{"formula": "gas-phase protolysis Hf(N(CH3)2)4 + N2H4 → Hf(N(CH3)2)3(NH2NH) + HN(CH3)2", "xc": "PBE0-D3(BJ)//ωB97X-D3(BJ)", "remark": "the same calculation in ωB97M-V missed its lab check on transition metals' reaction enthalpies", "298 K reaction enthalpy [kJ mol⁻¹]": -24.3}
{"formula": "gas-phase reaction IrH2F4 + H2 → IrH3F3 + HF", "xc": "CCSD(T)//ωB97X-D3(BJ)", "remark": "the same calculation in ωB97M-V missed its lab check on transition metals' reaction enthalpies; a species has a lower, rearranged form; strong spin-orbit coupling is left out; a species is a high-lying quartet, not what would really form", "298 K reaction enthalpy [kJ mol⁻¹]": 57.2}
{"formula": "gas-phase reaction of Pt(PF3)3 with HI giving the oxidative-addition product PtHI(PF3)3", "xc": "ωB97M-V//ωB97X-D3(BJ)", "remark": "this method missed its lab check on transition metals' reaction enthalpies; the path may end in a higher isomer of the product", "298 K reaction enthalpy [kJ mol⁻¹]": -72.2, "Gibbs free energy change for the reaction at 100 °C and 1 bar [kJ mol⁻¹]": -10.3, "Gibbs free energy change for the reaction at 200 °C and 1 bar [kJ mol⁻¹]": 7.0, "Gibbs free energy change for the reaction at 300 °C and 1 bar [kJ mol⁻¹]": 24.2, "Gibbs free energy change for the reaction at 400 °C and 1 bar [kJ mol⁻¹]": 41.5}
{"formula": "gas-phase protolysis Pt(CH3)3Cp + HBr → Pt(CH3)3Br + CpH", "xc": "ωB97M-V//ωB97X-D3(BJ)", "remark": "this method missed its lab check on transition metals' reaction enthalpies", "298 K reaction enthalpy [kJ mol⁻¹]": 27.6, "Gibbs free energy change for the reaction at 100 °C and 1 bar [kJ mol⁻¹]": 13.9, "Gibbs free energy change for the reaction at 200 °C and 1 bar [kJ mol⁻¹]": 10.5, "Gibbs free energy change for the reaction at 300 °C and 1 bar [kJ mol⁻¹]": 7.4, "Gibbs free energy change for the reaction at 400 °C and 1 bar [kJ mol⁻¹]": 4.5}
{"formula": "the gas-phase reaction CH3C(CH3)NCHCH2 → CH3C(CH2)NCHCH2 + H", "xc": "ωB97M(2)//PBE0-D3(BJ)", "remark": "not checked against measurements", "ΔH_298K of reaction [kJ mol⁻¹]": 363.2}
{"formula": "gas-phase silyl group transfer between ZrCl4 and Si2Cl6 producing Zr(SiCl3)Cl3 and SiCl4", "xc": "PBE0-D3(BJ)//ωB97X-D3(BJ)", "remark": "not checked against measurements; an atom bridges the metal and another atom in the product", "298 K reaction enthalpy [kJ mol⁻¹]": 100.5}
{"formula": "the gas-phase protolysis Nb(NH2)2Cl3 + NH3 → Nb(NH2)3Cl2 + HCl", "xc": "r2SCAN-D4//ωB97X-D3(BJ)", "remark": "the same calculation in ωB97M-V missed its lab check on transition metals' reaction enthalpies", "298 K reaction enthalpy [kJ mol⁻¹]": 65.2}
{"formula": "gas-phase ligand-exchange reaction Co(CH2CHCH2)(CO)3 + BCl3 → CoCl(CO)3 + BCl2CH2CHCH2", "xc": "PBE0-D3(BJ)//ωB97X-D3(BJ)", "remark": "not checked against measurements", "298 K reaction enthalpy [kJ mol⁻¹]": -3.6}
{"formula": "vapor-phase reaction between the acetylacetonato complex Cu(acac) and CH4 yielding CuH(acac)(CH3)", "case": "acac: acetylacetonate", "xc": "ωB97M-V//ωB97X-D3(BJ)", "remark": "this method missed its lab check on transition metals' reaction enthalpies; a species has a lower, rearranged form; a species is a high-lying triplet, not what would really form", "298 K reaction enthalpy [kJ mol⁻¹]": 264.2, "Gibbs free energy change for the reaction at 100 °C and 1 bar [kJ mol⁻¹]": 299.3, "Gibbs free energy change for the reaction at 200 °C and 1 bar [kJ mol⁻¹]": 308.8, "Gibbs free energy change for the reaction at 300 °C and 1 bar [kJ mol⁻¹]": 317.8, "Gibbs free energy change for the reaction at 400 °C and 1 bar [kJ mol⁻¹]": 326.5}
{"formula": "the gas-phase oxidative addition MoCl4 + GeH4 → MoH(GeH3)Cl4", "xc": "ωB97M-V//ωB97X-D3(BJ)", "remark": "this method missed its lab check on transition metals' reaction enthalpies", "298 K reaction enthalpy [kJ mol⁻¹]": 128.9, "Gibbs free energy change for the reaction at 100 °C and 1 bar [kJ mol⁻¹]": 183.5, "Gibbs free energy change for the reaction at 200 °C and 1 bar [kJ mol⁻¹]": 198.0, "Gibbs free energy change for the reaction at 300 °C and 1 bar [kJ mol⁻¹]": 212.3, "Gibbs free energy change for the reaction at 400 °C and 1 bar [kJ mol⁻¹]": 226.3}
{"formula": "gas-phase ligand-exchange reaction TiBr4 + Ga(CH3)3 → Ti(CH3)Br3 + Ga(CH3)2Br", "xc": "PW6B95-D3(BJ)//ωB97X-D3(BJ)", "remark": "not checked against measurements", "298 K reaction enthalpy [kJ mol⁻¹]": -0.8}
{"formula": "gas-phase reaction MoH2Cp2 + cyclo[NHSiH2NHSiH2] → MoH(cyclo[NSiH2NHSiH2])Cp2 + H2", "case": "second reactant: a molecular model of a silazane ring of two Si; surface modeled: silicon nitride", "xc": "PW6B95-D3(BJ)//ωB97X-D3(BJ)", "remark": "not checked against measurements; a structure keeps a stray imaginary mode", "298 K reaction enthalpy [kJ mol⁻¹]": 21.0}
{"formula": "gas-phase reaction RuClF4 + HCl → RuCl2F3 + HF", "xc": "ωB97M-V//ωB97X-D3(BJ)", "remark": "this method missed its lab check on transition metals' reaction enthalpies", "298 K reaction enthalpy [kJ mol⁻¹]": -25.6, "Gibbs free energy change for the reaction at 100 °C and 1 bar [kJ mol⁻¹]": -29.1, "Gibbs free energy change for the reaction at 200 °C and 1 bar [kJ mol⁻¹]": -30.0, "Gibbs free energy change for the reaction at 300 °C and 1 bar [kJ mol⁻¹]": -31.0, "Gibbs free energy change for the reaction at 400 °C and 1 bar [kJ mol⁻¹]": -31.9}
{"formula": "gas-phase ligand exchange Ti(N(CH3)2)2Cl2 + Si2H6 → TiH(N(CH3)2)Cl2 + CH3N(CH3)SiH2SiH3", "xc": "CCSD(T)//ωB97X-D3(BJ)", "remark": "not checked against measurements", "298 K reaction enthalpy [kJ mol⁻¹]": 96.5}
{"formula": "the gas-phase ligand exchange Rh(Me-amd)(CO)2 + SiH3N(CH3)2 → Rh(N(CH3)2)(CO)2 + SiH3N(C(CH3)(NCH3))(CH3)", "case": "Me-amd: N,N'-dimethylacetamidinate", "xc": "ωB97M-V//ωB97X-D3(BJ)", "remark": "not checked against measurements", "298 K reaction enthalpy [kJ mol⁻¹]": 116.9, "Gibbs free energy change for the reaction at 100 °C and 1 bar [kJ mol⁻¹]": 115.2, "Gibbs free energy change for the reaction at 200 °C and 1 bar [kJ mol⁻¹]": 114.7, "Gibbs free energy change for the reaction at 300 °C and 1 bar [kJ mol⁻¹]": 114.2, "Gibbs free energy change for the reaction at 400 °C and 1 bar [kJ mol⁻¹]": 113.7}
{"formula": "gas-phase abstraction Sc(Me-amd)3 + OH → Sc(CH3NC(CH3)NCH2)(Me-amd)2 + H2O", "case": "Me-amd: N,N'-dimethylacetamidinate", "xc": "PW6B95-D3(BJ)//ωB97X-D3(BJ)", "remark": "the same calculation in ωB97M-V missed its lab check on transition metals' reaction enthalpies", "298 K reaction enthalpy [kJ mol⁻¹]": -140.1}